Simulation summary

According to r²SCAN, amorphous Ti55La45 oxide (remark: a learned potential made the glass) has a static dielectric constant of 25.1.